{"compound": "Ga2Sc2Y2O", "space_group": "I4/mmm", "method": "r2SCAN meta-GGA", "Re ε_r at 633 nm wavelength": -0.61, "Im(ε) at 633 nm": 15}
{"compound": "SnGaMg2", "space_group": "P4/mmm", "method": "r2SCAN meta-GGA", "Re ε_r at 633 nm wavelength": -1.9, "Im(ε) at 633 nm": 13}
{"compound": "Ba2Ag2Al", "space_group": "C2/c", "method": "r2SCAN meta-GGA", "Re ε_r at 633 nm wavelength": -8.2, "Im(ε) at 633 nm": 16}
{"compound": "Ga2ZnSr2", "space_group": "C2/m", "method": "r2SCAN meta-GGA", "Re ε_r at 633 nm wavelength": -1.1, "Im(ε) at 633 nm": 16}
{"compound": "Ag3La", "space_group": "Cmcm", "method": "r2SCAN meta-GGA", "Re ε_r at 633 nm wavelength": -8.7, "Im(ε) at 633 nm": 13}
{"compound": "ScCu2Bi2O4Te2", "space_group": "I4/mmm", "method": "r2SCAN+rVV10", "Re ε_r at 633 nm wavelength": 8.3, "Im(ε) at 633 nm": 1.7}
{"compound": "Ca4Ag2Zn", "space_group": "R-3m", "method": "r2SCAN meta-GGA", "Re ε_r at 633 nm wavelength": -9.2, "Im(ε) at 633 nm": 4.6}
{"compound": "Ca4Cs3F12", "space_group": "Im-3m", "method": "r2SCAN meta-GGA", "Re ε_r at 633 nm wavelength": 2.0, "Im(ε) at 633 nm": 0.00}
{"compound": "Sr2Cu4Ge3Sb", "space_group": "P-4m2", "method": "r2SCAN meta-GGA", "Re ε_r at 633 nm wavelength": -5.9, "Im(ε) at 633 nm": 8.7}
{"compound": "Sr3Pd4Sn2", "space_group": "C2/m", "method": "r2SCAN meta-GGA", "Re ε_r at 633 nm wavelength": -5.2, "Im(ε) at 633 nm": 9.3}
{"compound": "Ir2Y2La3", "space_group": "C2/m", "method": "r2SCAN meta-GGA", "Re ε_r at 633 nm wavelength": -3.5, "Im(ε) at 633 nm": 15}
{"compound": "Sr3Ge5", "space_group": "Cmcm", "method": "r2SCAN meta-GGA", "Re ε_r at 633 nm wavelength": 9.1, "Im(ε) at 633 nm": 12}
{"compound": "BiNi6La12", "space_group": "Im-3", "method": "r2SCAN meta-GGA", "Re ε_r at 633 nm wavelength": -2.6, "Im(ε) at 633 nm": 16}
{"compound": "AlCu4", "space_group": "P2_1/m", "method": "r2SCAN meta-GGA", "Re ε_r at 633 nm wavelength": -18, "Im(ε) at 633 nm": 7.0}
{"compound": "Co4Ti4Ge7", "space_group": "I4/mmm", "method": "r2SCAN meta-GGA", "Re ε_r at 633 nm wavelength": 4.2, "Im(ε) at 633 nm": 16}
{"compound": "NiSr2Ge3", "space_group": "Pmm2", "method": "r2SCAN meta-GGA", "Re ε_r at 633 nm wavelength": 1.0, "Im(ε) at 633 nm": 15}
{"compound": "PaHBr2", "space_group": "P6_3/mmc", "method": "r2SCAN+rVV10", "Re ε_r at 633 nm wavelength": 2.5, "Im(ε) at 633 nm": 1.2}
{"compound": "NdMg2", "space_group": "Fd-3m", "method": "r2SCAN meta-GGA", "Re ε_r at 633 nm wavelength": -5.2, "Im(ε) at 633 nm": 12}
{"compound": "GaV5C2", "space_group": "Immm", "method": "r2SCAN meta-GGA", "Re ε_r at 633 nm wavelength": 1.2, "Im(ε) at 633 nm": 24}
{"compound": "MgRh", "space_group": "C2/m", "method": "r2SCAN meta-GGA", "Re ε_r at 633 nm wavelength": -3.7, "Im(ε) at 633 nm": 27}
{"compound": "Cu2SrP2", "space_group": "I4/mmm", "method": "r2SCAN meta-GGA", "Re ε_r at 633 nm wavelength": 6.9, "Im(ε) at 633 nm": 13}
{"compound": "ZnZr6Mg", "space_group": "Pm-3", "method": "r2SCAN meta-GGA", "Re ε_r at 633 nm wavelength": -11, "Im(ε) at 633 nm": 20}
{"compound": "HfScC", "space_group": "Pmmn", "method": "r2SCAN meta-GGA", "Re ε_r at 633 nm wavelength": 0.04, "Im(ε) at 633 nm": 11}
{"compound": "CrWSi2", "space_group": "P4mm", "method": "r2SCAN meta-GGA", "Re ε_r at 633 nm wavelength": 7.8, "Im(ε) at 633 nm": 28}
{"compound": "ZrTaCu2Ge4", "space_group": "P4mm", "method": "r2SCAN meta-GGA", "Re ε_r at 633 nm wavelength": 2.9, "Im(ε) at 633 nm": 29}
{"compound": "ZnPdNiTi", "space_group": "I-4m2", "method": "r2SCAN meta-GGA", "Re ε_r at 633 nm wavelength": 8.2, "Im(ε) at 633 nm": 25}
{"compound": "Au2Ag3Cu2", "space_group": "Cmmm", "method": "r2SCAN meta-GGA", "Re ε_r at 633 nm wavelength": -13, "Im(ε) at 633 nm": 6.5}
{"compound": "Sc4As2SeS", "space_group": "P2/m", "method": "r2SCAN meta-GGA", "Re ε_r at 633 nm wavelength": 5.7, "Im(ε) at 633 nm": 5.1}
{"compound": "In2Au4AgBa", "space_group": "R-3m", "method": "r2SCAN meta-GGA", "Re ε_r at 633 nm wavelength": -9.7, "Im(ε) at 633 nm": 25}
{"compound": "Zn5Au2Ru", "space_group": "I4/mmm", "method": "r2SCAN meta-GGA", "Re ε_r at 633 nm wavelength": 0.61, "Im(ε) at 633 nm": 18}
{"compound": "PdRh4Ru", "space_group": "P4/mmm", "method": "r2SCAN meta-GGA", "Re ε_r at 633 nm wavelength": -34, "Im(ε) at 633 nm": 30}
{"compound": "V3CoNi2", "space_group": "P4/mmm", "method": "r2SCAN meta-GGA", "Re ε_r at 633 nm wavelength": -0.58, "Im(ε) at 633 nm": 30}